Relaxed structures from a DFT study of N on Si's site at the perfect screw dislocation in SiC (F-43m)

They can include metastable forms and reference structures, such as a clean host or a free molecule. Learned potentials proposed many of the starting structures, and made any amorphous part.

The defect in the dipole's cell (C288NSi287, charge +1), relaxed in r2SCAN:
576
Lattice="16.3671 -15.1168 1.5399 15.8743 15.1168 -1.5401 0 0 12.3218" pbc="T T T"
Si 23.153 7.866 -0.753
C 10.64 7.19 -0.563
C 21.359 7.267 -0.597
C 19.576 4.757 -0.452
Si 10.641 5.306 -0.517
Si 12.421 7.832 -0.462
Si 19.552 10.423 -0.462
C 14.233 4.711 -0.386
Si 16.005 5.363 -0.385
C 15.999 7.246 -0.414
Si 17.778 7.89 -0.444
C 12.418 9.717 -0.43
C 17.771 9.777 -0.4
Si 14.192 10.366 -0.363
Si 14.258 2.827 -0.279
C 14.172 12.252 -0.251
Si 15.936 12.909 -0.222
C 10.93 -0.391 0.05
Si 31.339 0.306 0.02
Si 23.045 0.447 -0.026
C 15.878 14.795 -0.027
C 21.213 -0.15 0.128
Si 4.423 0.367 0.068
C 19.776 -2.808 0.315
Si 10.883 -2.28 0.297
C 4.373 2.248 0.298
Si 27.684 2.784 0.324
C 25.893 2.12 0.413
C 9.133 -2.992 0.523
Si 21.516 -2.124 0.457
Si 6.146 2.867 0.505
Si 9.098 -4.82 0.599
C 6.142 4.755 0.585
C 23.399 -5.339 0.68
Si 24.052 5.325 0.686
C 24.056 7.215 0.733
C 7.287 -5.367 0.838
Si 7.936 5.339 0.819
C 7.941 7.229 0.778
Si 25.186 -4.743 0.92
C 22.23 4.739 0.909
Si 9.736 7.828 0.933
C 25.163 -2.815 1
Si 22.24 2.87 0.969
Si 20.464 7.901 0.982
C 20.462 9.791 1.031
Si 5.424 -2.138 1.144
C 8.274 -0.463 1.122
N 20.334 0.535 1.109
C 9.805 2.145 1.075
C 20.429 2.068 1.141
C 11.551 4.685 1.067
Si 13.328 5.33 1.131
Si 18.682 5.376 1.099
C 13.32 7.215 1.096
C 18.681 7.261 1.078
Si 15.097 7.863 1.129
Si 11.516 10.344 1.096
C 3.651 -2.802 1.2
Si 26.954 -2.249 1.22
Si 11.574 2.798 1.176
C 16.906 4.74 1.164
C 15.088 9.748 1.168
Si 16.864 10.396 1.168
C 15.164 2.199 1.298
Si 16.92 2.86 1.268
C 16.836 12.282 1.283
C 26.843 -0.372 1.463
C 18.964 -0.154 1.454
Si 1.751 0.338 1.549
Si 9.951 0.267 1.462
Si 15.24 0.317 1.506
Si 28.652 0.282 1.548
C 5.319 -0.258 1.576
C 13.49 -0.346 1.556
C 15.406 -12.923 1.748
Si 13.53 -2.232 1.748
Si 17.174 -12.267 1.772
C 17.136 -2.779 1.769
Si 18.93 -2.13 1.791
C 28.595 2.163 1.809
Si 3.474 2.874 1.841
C 17.153 -10.379 1.879
Si 13.575 -9.79 1.915
Si 18.929 -9.734 1.942
Si 15.353 -7.248 1.919
C 15.353 -5.351 1.883
Si 17.135 -4.697 1.884
C 11.764 -2.887 1.852
C 11.789 -10.44 1.978
C 13.571 -7.899 1.953
C 18.925 -7.845 1.969
C 20.708 -5.319 2.024
Si 11.768 -4.773 1.957
Si 8.184 -2.251 2.009
Si 9.982 -7.293 2.118
Si 20.708 -7.211 2.07
C 9.987 -5.412 2.119
C 22.506 -2.802 2.095
Si 6.999 0.443 2.106
C 7.053 2.307 2.098
Si 24.969 2.796 2.09
Si 22.499 -4.704 2.163
C 24.968 4.685 2.157
Si 23.155 7.871 2.328
Si 6.379 -4.699 2.441
C 8.857 4.697 2.432
C 26.104 -5.408 2.476
C 6.388 -2.798 2.537
Si 23.075 0.416 2.508
C 23.144 2.281 2.477
Si 8.858 2.804 2.494
Si 21.362 5.374 2.492
C 10.634 7.207 2.519
C 21.363 7.259 2.484
Si 24.311 -2.257 2.595
C 19.597 4.708 2.606
Si 10.642 5.317 2.564
Si 12.417 7.839 2.619
Si 17.778 7.885 2.634
Si 19.55 10.416 2.617
C 27.872 -2.887 2.743
Si 19.588 2.813 2.73
C 14.23 4.705 2.695
Si 16.004 5.358 2.697
C 15.998 7.242 2.666
C 12.409 9.725 2.651
C 17.77 9.771 2.679
Si 14.186 10.371 2.717
Si 2.728 -2.177 2.806
Si 29.638 -2.235 2.845
C 12.482 2.162 2.778
C 17.822 2.235 2.83
Si 14.252 2.819 2.803
C 14.161 12.258 2.831
Si 15.929 12.912 2.861
C 29.59 -0.349 3.036
Si 12.542 0.282 3.042
Si 17.948 0.374 3.019
C 10.739 -0.375 3.133
C 2.629 -0.294 3.057
C 16.189 -0.308 3.05
Si 26.069 0.267 3.136
Si 31.344 0.308 3.081
Si 4.365 0.358 3.141
C 15.864 14.797 3.058
C 18.074 -12.892 3.29
Si 14.499 -12.3 3.321
C 14.442 -2.855 3.301
Si 16.208 -2.193 3.272
C 21.613 -0.363 3.303
C 14.475 -10.41 3.43
Si 16.253 -9.76 3.427
Si 14.449 -4.743 3.414
C 19.802 -2.794 3.41
Si 10.84 -2.251 3.375
C 4.37 2.249 3.38
Si 27.691 2.797 3.413
C 19.826 -10.358 3.49
C 16.247 -7.87 3.461
Si 12.672 -7.283 3.511
Si 18.026 -7.225 3.492
C 12.674 -5.396 3.481
C 18.023 -5.331 3.452
Si 19.804 -4.696 3.519
C 24.398 -0.469 3.467
C 25.913 2.143 3.514
Si 10.889 -9.81 3.564
Si 21.606 -9.729 3.631
C 10.888 -7.928 3.613
C 21.606 -7.847 3.643
C 9.051 -2.822 3.598
Si 21.6 -2.211 3.559
Si 6.135 2.921 3.596
Si 9.068 -4.746 3.676
C 6.137 4.782 3.674
Si 23.399 -7.253 3.806
C 23.406 -5.369 3.767
Si 24.056 5.336 3.77
C 24.063 7.224 3.811
C 7.281 -5.353 3.918
Si 7.939 5.343 3.903
C 7.942 7.23 3.865
Si 25.217 -4.824 4
C 22.263 4.742 3.999
Si 9.735 7.827 4.034
C 25.249 -2.997 4.08
Si 22.26 2.856 4.081
C 11.544 4.676 4.147
C 18.683 7.249 4.148
Si 20.462 7.897 4.059
C 20.455 9.783 4.111
Si 5.424 -2.16 4.221
C 9.785 2.118 4.177
C 16.908 4.735 4.242
Si 13.325 5.325 4.21
Si 18.688 5.36 4.17
C 13.318 7.213 4.174
Si 15.097 7.862 4.207
C 15.088 9.748 4.246
Si 11.514 10.34 4.191
Si 16.866 10.397 4.245
C 3.65 -2.813 4.278
Si 26.998 -2.281 4.301
C 20.491 2.225 4.277
Si 11.564 2.782 4.262
C 15.165 2.196 4.374
Si 16.923 2.854 4.353
C 16.839 12.285 4.361
C 27.042 -0.392 4.548
C 13.494 -0.35 4.595
C 5.26 -0.293 4.634
C 18.793 -0.288 4.607
Si 1.748 0.339 4.641
Si 15.247 0.312 4.557
Si 28.737 0.279 4.631
Si 6.98 0.416 4.623
Si 20.543 0.359 4.578
Si 9.904 0.242 4.718
C 15.407 -12.922 4.825
Si 17.175 -12.268 4.85
Si 13.526 -2.236 4.812
C 11.76 -2.892 4.906
C 17.098 -2.827 4.853
Si 18.865 -2.174 4.875
C 28.614 2.164 4.888
Si 3.472 2.874 4.925
C 17.152 -10.381 4.958
Si 13.576 -9.788 4.997
Si 18.928 -9.737 5.022
C 13.568 -7.901 5.036
C 18.922 -7.85 5.049
Si 15.348 -7.254 5.001
C 15.342 -5.365 4.966
Si 11.767 -4.776 5.024
Si 17.117 -4.717 4.967
C 11.794 -10.433 5.063
Si 20.705 -7.221 5.149
C 20.703 -5.333 5.105
C 24.384 -0.482 5.149
Si 9.983 -7.29 5.18
C 9.986 -5.41 5.167
C 22.507 -2.865 5.176
C 7.042 2.239 5.157
Si 24.958 2.797 5.176
C 24.967 4.691 5.24
Si 22.497 -4.74 5.253
Si 8.178 -2.302 5.265
Si 23.155 7.869 5.408
Si 6.369 -4.713 5.529
Si 24.305 -2.312 5.507
C 8.848 4.691 5.513
C 26.102 -5.41 5.592
C 6.37 -2.825 5.638
C 8.268 -0.472 5.606
C 23.158 2.232 5.591
Si 8.838 2.796 5.574
Si 10.64 5.305 5.645
Si 21.361 5.393 5.563
C 10.638 7.189 5.601
C 21.362 7.27 5.562
C 19.583 4.752 5.707
C 16 7.244 5.745
Si 12.42 7.832 5.7
Si 17.781 7.885 5.71
C 12.416 9.717 5.733
Si 19.553 10.422 5.696
Si 19.589 2.872 5.812
C 14.235 4.709 5.774
Si 16.008 5.36 5.775
C 17.772 9.774 5.756
Si 14.19 10.367 5.798
C 27.868 -2.894 5.85
Si 2.733 -2.171 5.885
Si 29.633 -2.238 5.94
C 12.499 2.165 5.858
C 17.825 2.225 5.909
Si 14.259 2.823 5.88
C 14.169 12.252 5.912
Si 15.934 12.91 5.94
Si 26.019 0.238 6.036
C 2.658 -0.287 6.141
C 16.12 -0.318 6.148
Si 12.626 0.28 6.116
Si 17.87 0.341 6.104
Si 23.106 0.41 6.137
C 15.876 14.795 6.136
C 10.931 -0.391 6.205
C 29.587 -0.353 6.151
C 21.388 -0.304 6.172
Si 31.339 0.307 6.181
Si 4.422 0.367 6.229
C 18.071 -12.891 6.372
Si 14.507 -12.295 6.402
C 14.417 -2.859 6.382
Si 16.181 -2.205 6.351
C 14.479 -10.409 6.511
Si 16.255 -9.761 6.507
C 16.246 -7.874 6.541
C 18.017 -5.341 6.533
Si 14.437 -4.748 6.495
C 19.775 -2.814 6.484
Si 10.883 -2.28 6.454
C 4.372 2.248 6.46
Si 27.685 2.782 6.483
C 19.826 -10.357 6.572
Si 10.886 -9.804 6.646
Si 12.666 -7.28 6.592
Si 18.024 -7.229 6.573
C 12.661 -5.393 6.563
Si 19.796 -4.703 6.6
Si 21.551 -2.173 6.572
C 25.902 2.116 6.572
Si 21.605 -9.722 6.722
C 10.881 -7.913 6.694
C 21.607 -7.84 6.729
C 9.133 -2.991 6.682
Si 6.146 2.867 6.667
C 6.142 4.755 6.748
Si 9.098 -4.818 6.759
Si 24.063 5.348 6.849
Si 23.403 -7.247 6.894
C 23.403 -5.358 6.856
C 7.94 7.231 6.947
C 24.066 7.232 6.895
C 7.287 -5.365 6.998
Si 7.936 5.339 6.984
Si 25.186 -4.749 7.088
Si 22.255 2.926 7.146
C 22.259 4.783 7.073
Si 9.735 7.828 7.099
Si 20.465 7.907 7.14
C 25.165 -2.823 7.17
C 9.805 2.144 7.235
C 11.551 4.684 7.228
C 18.681 7.269 7.234
C 20.463 9.796 7.19
Si 5.424 -2.138 7.303
C 8.276 -0.462 7.281
Si 11.574 2.796 7.335
C 16.907 4.739 7.323
Si 13.328 5.329 7.29
Si 18.682 5.387 7.254
C 13.321 7.215 7.256
Si 15.099 7.863 7.287
C 15.089 9.748 7.328
Si 11.515 10.343 7.261
Si 16.866 10.395 7.326
C 3.651 -2.802 7.359
Si 26.953 -2.253 7.386
C 20.489 2.251 7.36
Si 16.923 2.854 7.427
C 16.837 12.282 7.443
C 15.162 2.196 7.458
C 26.842 -0.376 7.627
Si 9.953 0.266 7.62
Si 20.483 0.365 7.633
C 5.319 -0.258 7.737
C 13.477 -0.35 7.714
C 18.753 -0.292 7.691
Si 1.75 0.339 7.711
Si 15.224 0.31 7.662
Si 28.65 0.28 7.71
C 15.407 -12.922 7.909
Si 17.174 -12.267 7.932
C 17.085 -2.832 7.93
Si 13.522 -2.236 7.907
Si 18.848 -2.179 7.95
C 17.152 -10.379 8.039
C 15.337 -5.37 8.044
Si 17.111 -4.721 8.044
C 11.76 -2.888 8.012
C 28.597 2.162 7.97
Si 3.473 2.875 8.003
C 11.79 -10.442 8.139
Si 13.574 -9.794 8.075
Si 18.929 -9.735 8.103
C 13.566 -7.905 8.114
C 18.924 -7.846 8.131
Si 15.345 -7.258 8.08
Si 11.767 -4.772 8.117
Si 20.707 -7.21 8.231
C 20.705 -5.317 8.187
C 22.504 -2.794 8.248
Si 8.186 -2.25 8.169
Si 24.981 2.806 8.25
Si 9.986 -7.285 8.279
C 9.988 -5.407 8.28
Si 22.496 -4.699 8.328
Si 7 0.443 8.266
C 7.053 2.308 8.259
C 24.978 4.695 8.317
Si 23.158 7.881 8.488
C 26.102 -5.408 8.644
Si 6.38 -4.696 8.601
Si 23.122 0.449 8.646
C 23.169 2.311 8.646
C 8.858 4.697 8.594
C 21.364 7.278 8.647
C 6.389 -2.795 8.697
Si 8.859 2.804 8.656
Si 10.644 5.316 8.725
Si 21.362 5.399 8.651
C 10.636 7.206 8.681
Si 24.297 -2.248 8.758
C 19.579 4.769 8.788
C 15.998 7.244 8.825
Si 12.419 7.838 8.78
Si 17.777 7.89 8.794
C 12.411 9.724 8.812
C 17.77 9.775 8.839
Si 19.551 10.419 8.777
C 27.868 -2.888 8.91
C 12.48 2.161 8.939
Si 19.582 2.894 8.88
C 14.229 4.705 8.854
Si 16.002 5.361 8.853
Si 14.188 10.37 8.878
Si 2.729 -2.177 8.967
Si 29.635 -2.236 9.009
C 17.824 2.232 8.987
Si 14.248 2.819 8.96
C 14.162 12.257 8.992
Si 15.93 12.911 9.022
C 29.582 -0.35 9.202
C 2.63 -0.294 9.218
C 16.127 -0.318 9.233
C 21.445 -0.248 9.214
Si 12.538 0.281 9.204
Si 17.863 0.346 9.182
Si 31.34 0.307 9.245
C 15.864 14.797 9.219
C 10.738 -0.375 9.295
Si 26.058 0.267 9.298
Si 4.366 0.358 9.302
Si 16.183 -2.206 9.432
C 18.074 -12.891 9.451
Si 14.5 -12.301 9.482
C 14.424 -2.864 9.464
Si 10.84 -2.251 9.537
C 4.371 2.25 9.54
C 14.475 -10.412 9.592
Si 16.253 -9.762 9.588
C 16.245 -7.873 9.622
C 12.669 -5.399 9.643
C 18.016 -5.335 9.612
Si 14.441 -4.75 9.575
C 19.771 -2.796 9.558
Si 21.537 -2.131 9.638
C 24.376 -0.454 9.647
Si 27.696 2.797 9.573
C 19.826 -10.356 9.651
Si 10.894 -9.806 9.725
Si 12.671 -7.284 9.672
Si 18.024 -7.227 9.653
Si 19.795 -4.692 9.678
C 25.92 2.145 9.674
Si 21.606 -9.726 9.793
C 10.89 -7.925 9.774
C 21.606 -7.842 9.805
Si 9.069 -4.742 9.837
C 9.051 -2.819 9.759
Si 6.136 2.923 9.757
C 6.138 4.784 9.834
C 23.395 -5.344 9.936
Si 24.059 5.343 9.926
Si 23.395 -7.24 9.972
C 7.942 7.235 10.023
C 24.064 7.228 9.971
C 7.283 -5.346 10.08
Si 7.94 5.346 10.063
Si 25.211 -4.814 10.164
C 25.234 -2.984 10.247
Si 22.264 2.881 10.225
C 22.261 4.758 10.158
Si 9.736 7.83 10.194
Si 20.46 7.905 10.223
C 9.786 2.116 10.338
C 11.545 4.675 10.308
Si 18.675 5.388 10.334
C 13.32 7.213 10.334
C 18.677 7.268 10.319
C 20.455 9.788 10.274
C 3.651 -2.812 10.439
Si 5.426 -2.159 10.382
C 20.481 2.271 10.425
Si 11.564 2.782 10.424
C 16.902 4.744 10.401
Si 13.325 5.325 10.371
Si 15.098 7.863 10.368
C 15.09 9.748 10.407
Si 11.516 10.34 10.351
Si 16.867 10.398 10.407
Si 26.989 -2.281 10.467
C 15.158 2.198 10.534
Si 16.911 2.865 10.495
C 16.84 12.285 10.521
C 27.021 -0.391 10.719
Si 15.226 0.314 10.726
Si 20.505 0.416 10.657
C 13.482 -0.351 10.768
C 5.261 -0.292 10.794
C 18.778 -0.28 10.752
Si 1.748 0.339 10.801
Si 28.726 0.278 10.797
Si 6.981 0.416 10.784
Si 9.905 0.241 10.881
C 15.406 -12.923 10.987
Si 17.175 -12.268 11.011
C 17.092 -2.825 11.013
Si 13.523 -2.237 10.978
Si 18.853 -2.168 11.027
C 17.153 -10.38 11.12
C 15.341 -5.365 11.127
Si 17.115 -4.716 11.126
C 11.759 -2.893 11.071
C 28.613 2.163 11.051
Si 3.473 2.875 11.086
C 11.796 -10.433 11.224
Si 13.577 -9.788 11.158
Si 18.929 -9.735 11.183
C 13.569 -7.901 11.197
C 18.923 -7.845 11.211
Si 15.348 -7.254 11.162
Si 11.767 -4.776 11.186
Si 9.985 -7.288 11.341
Si 20.706 -7.213 11.31
C 9.986 -5.409 11.329
C 20.698 -5.321 11.264
C 22.458 -2.759 11.326
C 24.332 -0.464 11.315
C 7.043 2.239 11.317
Si 24.963 2.798 11.326
Si 22.474 -4.687 11.407
Si 8.178 -2.302 11.427
C 24.964 4.688 11.397
C 26.102 -5.405 11.75
Si 6.37 -4.711 11.691
Si 24.283 -2.293 11.667
C 23.154 2.237 11.738
Si 8.839 2.797 11.734
C 8.849 4.691 11.671
Si 21.355 5.391 11.722
C 6.37 -2.824 11.801
C 8.268 -0.472 11.768
Si 19.555 2.888 11.93
C 27.868 -2.893 12.01
Si 2.734 -2.171 12.046
C 12.499 2.166 12.021
Si 29.634 -2.238 12.1
C 17.808 2.244 12.053
Si 26.005 0.25 12.208
Si 17.88 0.374 12.232
C 29.586 -0.353 12.311
C 2.66 -0.287 12.302
C 16.139 -0.31 12.319
Si 12.623 0.282 12.285
C 18.072 -12.891 12.533
C 14.428 -2.853 12.547
Si 16.195 -2.194 12.514
Si 14.506 -12.295 12.564
C 14.48 -10.408 12.672
C 19.827 -10.355 12.732
Si 16.256 -9.759 12.669
C 16.248 -7.87 12.702
Si 18.025 -7.225 12.734
C 12.665 -5.391 12.725
C 18.02 -5.333 12.693
Si 14.443 -4.742 12.656
Si 10.886 -9.804 12.805
Si 12.668 -7.278 12.753
Si 19.797 -4.699 12.761
Si 21.606 -9.72 12.882
C 10.881 -7.914 12.854
C 21.608 -7.836 12.887
Si 23.401 -7.237 13.047
